HISS predicts that interstitial O near the interface of HfO2/SiO2 on Si(001) (0.6 Å into the Si from interface 1, the upper (001) face of Si against SiO2, bonded to 2 Si at charge 0, bonded to 2 Si at charge -2) (remark: one site in one model; one charge is only metastable; its rebonding leaves an atom further out short of a bond; the defect moves or rebonds away from this site; not converged with the cell's size; its depth differs with its charge; the same calculation in HSE06 missed its lab check) has a (0/-1) charge transition level above the Si VBM of 4.10 eV and a (0/-2) charge transition level above the Si VBM of 2.84 eV.